Crystal; Symmetry; Method; N(E) within ~0.2 eV of E_F [states/eV per atom]
La3Ga2; I4/mmm; AM05; 1.074